Calculated properties

crystal	symmetry	system	method	remark	result
conversion of adsorbed CH2CH and adsorbed oxygen into adsorbed C2H2 and adsorbed OH on Co(0001)	-	-	rev-vdW-DF2	this method missed its lab check	activation barrier from the separately adsorbed reactants 0.89 eV
clean molybdenum (110) surface	-	reaction [C4H9S]* + Mo(MeCp)(CO)2(NO) → [C4H9S]Mo(MeCp)(CO)(NO)* + CO (Mo(MeCp)(CO)2(NO) = dicarbonyl(methylcyclopentadienyl)(nitrosyl)molybdenum) at a full inhibitor layer of butanethiol (bound by BuSH → C4H9S* + ½ H2; 5.9 per nm²), 1.54 nm² cell	rev-vdW-DF2//r2SCAN+rVV10	not checked against measurements; from a constrained structure, not a true saddle	transition-state energy (relative to the separated reactants) 5.24 eV; activation barrier (from the adsorbed state) 5.62 eV
fcc Cu Σ5(001) twist GB with C solute	-	interstitial, 3.13 solute atoms per nm²	r2SCAN	the solute changed the boundary's structure	shortest C-Cu distance 2.10 Å; Bader charge of the C solute -1.07 e; expansion normal to the boundary, relative to the clean one 0.09 Å
amorphous Ga2O3	-	O atom (of a hydroxyl; neighbours Ga at 1.96 Å (which has 4 O), Ga at 2.15 Å (6 O), Ga at 2.25 Å (5 O); H at 0.979 Å; 0.98 Å from the defect) at interstitial H (charge +1; as a hydroxyl; nearest metals Ga at 2.5 Å, Ga at 2.7 Å, Ga at 2.8 Å, Ga at 2.8 Å and Ga at 2.8 Å)	r2SCAN	not checked against measurements; a learned potential made the glass; without the cell's charged background, about 0.2 eV higher per unit of positive charge; with the core hole its sign may differ	initial-state O 1s binding-energy shift (relative to its element's mean in the defect-free film) 1.31 eV; initial-state O 1s binding-energy shift (relative to the same atom without the defect) 1.71 eV
ZnSe	-	point defect Ru_i	DD-RSH-CAM	-	distance from the Ru atom to its nearest neighbour, Zn (charge +2) 2.70 Å; distance from the Ru atom to its nearest neighbour, Zn (charge +1) 2.63 Å; distance from the Ru atom to its nearest neighbour, Zn (charge 0) 2.56 Å
cubic Si	#227	under a constant hydrostatic pressure of 4 GPa, in tension along [100], other stresses relaxed, stress and strain counted from the hydrostatic state	HSE06 on r2SCAN geometries	not checked against measurements; a rough estimate, from a coarse k-mesh	ideal tensile strength (estimated at r2SCAN's peak strain) 35.3 GPa
c-BN	-	In_B–Vac_B complex, in the lowest form on its migration path	r2SCAN	a rival form or path lies close; not checked against measurements	relaxation volume (charge -3, Fermi level at the valence band top) 19.2 Å³; relaxation volume (charge -3, Fermi level at the conduction band bottom) 17.5 Å³
reaction IrO(hfac)* → Ir(hfac)* + O* on Ir(211)	-	hfac: hexafluoroacetylacetonate	harmonic transition-state theory on r2SCAN+rVV10//rev-vdW-DF2	the same calculation in rev-vdW-DF2 missed its lab check on barriers	log10 of the forward rate constant in s⁻¹ (200 °C) 5.1; log10 of the forward rate constant in s⁻¹ (300 °C) 6.2; log10 of the forward rate constant in s⁻¹ (400 °C) 7.0; log10 of the backward rate constant in s⁻¹ (300 °C, per site at unit coverages) 0.6
conversion of adsorbed CH2CC and adsorbed oxygen into adsorbed CHCC and adsorbed OH on Rh(211)	-	-	optB88-vdW//rev-vdW-DF2	not checked against measurements	reaction energy (each species adsorbed separately) 0.22 eV
B-doped ZnO (P63mc, 2.78% of Zn sites substituted, 1.2×10²¹ cm⁻³)	-	periodic array of neutral dopants, at the undoped r2SCAN lattice, no spin-orbit coupling	TASK on r2SCAN geometries	the same calculation in HSE06 missed its lab check	rise of the absorption edge (undoped host with as many electrons in rigid bands) 1.281 eV; optical effective mass (undoped host with as many electrons in rigid bands) 0.460 m_e; unscreened plasma energy (undoped host with as many electrons in rigid bands) 1.88 eV
gaseous HfH2Cl	-	name: chlorodihydridohafnium	r2SCAN-D4//ωB97X-D3(BJ)	not checked against measurements	vertical ionization energy 8.06 eV; adiabatic ionization energy 7.46 eV; vertical electron affinity 0.78 eV; adiabatic electron affinity 0.79 eV; anion vertical detachment energy 1.15 eV
gas-phase ligand-exchange reaction MoF5 + Si2H6 → MoHF4 + SiH3SiH2F	-	-	r2SCAN-D4//ωB97X-D3(BJ) (ωB97X-V for some structures)	not checked against measurements	activation enthalpy at 298 K (from separated reactants, doublet path) 38.3 kJ/mol
hexagonal MoP	#187	WC-type structure, in tension along [2-1-10], other stresses relaxed	r2SCAN	-	transverse strain (perpendicular to the load and to [0001], at 1% tensile strain) -0.2 %; transverse strain (perpendicular to the load and to [0001], at 2.5% tensile strain) -0.6 %; transverse strain (perpendicular to the load and to [0001], at 5% tensile strain) -1.3 %; transverse strain (perpendicular to the load and to [0001], at 7.5% tensile strain) -1.9 %; transverse strain (perpendicular to the load and to [0001], at 10% tensile strain) -2.7 %; transverse strain (perpendicular to the load and to [0001], at 12.5% tensile strain) -3.4 %
Hf2Si	I4/mcm	Si vacancy	PBEsol	the same calculation in r2SCAN missed its lab check on diffusion in compounds	migration barrier (along c) 1.64 eV; activation energy of diffusion, formation plus migration (along c, stoichiometric crystal at 300 °C) 4.22 eV
amorphous In-Ga-Zn oxide (In:Ga:Zn = 1:1:2)	-	O atom (bonded to 2 Ga and 2 Zn at 1.84 to 2.24 Å), defect-free, quenched sample 4	r2SCAN	such values missed their lab check; a learned potential made the glass	quadrupole coupling C_Q of ¹⁷O -3.11 MHz; field-gradient asymmetry η 0.86
r-TiO2 (rutile phase)	-	(110) film clamped to the lattice of RhO2, space group Cmm2, the ideal rutile cell's axes a ≤ b	PBEsol	the same calculation in PBEsol on the r2SCAN+rVV10 structure missed its lab check	optical permittivity along a 7.40; optical permittivity along b 7.40; optical permittivity along c 7.82
unsupported 6-cation-layer (001) slab cleaved from ferroelectric o-HfO2 (Pca21)	-	polar axis c, with 2 × (F⁻ added on the positive face and O replaced by F on the negative face) per 26 Å² cell, faces named by its polarization as cut	one-shot HSE06 on r2SCAN+rVV10 orbitals and geometries	not checked against measurements	energy of the crystal that it was cut from relative to the bulk monoclinic (P21/c) phase 71.9 meV per cation
bare Ru(0001)	-	band of the umbrella of CH3 bonded to C (one mode per cell) at the reacting site before the step Et* + H* → C2H6 (earlier: C2H6 dissociates at a bond to H), 1.0 nm² cell	r2SCAN+rVV10	not checked against measurements	infrared intensity (per cell, field normal to the surface) 0.0 km/mol
β-Si3N4(0001) with 6.0 NH2 and 6.0 NH per nm²	-	etch step (*N)2(*NH)Si(OH) + HF(g) + H2O(g) → (*N)2(*NH)SiF + H2O(g) + H2O(g) (HF replacing OH, with H2O as the proton's relay), 1.50 nm² cell	HSE06-D3(BJ)//r2SCAN+rVV10 with a CCSD(T) cluster correction	r2SCAN+rVV10 missed its lab check on barriers; a higher saddle may lie on the way	activation barrier (from the adsorbed state) 1.84 eV; transition-state energy (relative to the separated reactants) 0.69 eV; reverse barrier (from the adsorbed products) 1.85 eV
H interstitial in low-density amorphous InGaZnO4 (5.53 g/cm³)	-	32 sampled sites that can trap electrons, Fermi level at the conduction band minimum	HSE06	a learned potential made the glass	share of sites whose stable charge is +1 97 %; share of sites whose stable charge is -1 3 %
a-Al2O3 substrate with 7.2 OH per nm² after the Ru(PhEt)(Et-chd) precursor has reacted with a surface O-H group to give bound O-Ru(PhEt)(Et-chd·H)	-	reaction Ru(PhEt)(Et-chd·H)* + H2 → Ru(Et-chd·H)(H2)* + PhEt (with further changes of bonds), 1.11 nm² cell, gas at 10 Pa	transition-state theory on ωB97M-V//r2SCAN+rVV10	not checked against measurements; a higher saddle may lie on the way; a lower path may exist; one patch of a glass that a learned potential made; the slab has a lower form	Arrhenius activation energy of the reaction from the adsorbed state (250 °C) 0.46 eV; log10 of the rate constant of the reaction from the adsorbed state in s⁻¹ (250 °C) 7.2; log10 of the reaction probability per collision (250 °C) -5.3
amorphous GaZnO_x (Ga/Zn = 2/1)	-	O atom (bonded to 3 Ga; 3.65 Å from the defect) at interstitial H (charge +1; as a hydroxyl; nearest metals Ga at 2.4 Å, Zn at 2.5 Å, Zn at 2.5 Å, Ga at 2.7 Å and Ga at 2.8 Å)	r2SCAN	not checked against measurements; a learned potential made the glass; without the cell's charged background, about 0.2 eV higher per unit of positive charge; with the core hole its sign may differ	initial-state O 1s binding-energy shift (relative to its element's mean in the defect-free film) -0.20 eV; initial-state O 1s binding-energy shift (relative to the same atom without the defect) 0.03 eV
one N atom replacing one O atom in amorphous In-Zn oxide (In:Zn atomic ratio 1:5)	-	at an O site originally bonded to Zn at 1.93 Å, Zn at 1.99 Å, Zn at 2.04 Å, Zn at 2.07 Å	HSE06	a learned potential made the glass; not checked against measurements, and a related check on crystals missed; a single hole may be bound too weakly; one site in one model	transition level below conduction band (+1/0) 0.04 eV; transition level below conduction band (0/-1) 0.47 eV; transition level above valence band (+1/0) 1.92 eV; transition level above valence band (0/-1) 1.49 eV
the gas-phase reaction TaF4Br → TaF4 + Br	-	-	PBE0-D3(BJ)	-	Ta-Br distance to the leaving ligand in the reactant 2.411 Å; total Wiberg-Mayer bond order to the leaving ligand 1.11; relaxed force constant of the bond that breaks 230 N/m; Bader charge on the leaving ligand in the reactant -0.47 e; electronic dissociation energy to unrelaxed fragments 421 kJ/mol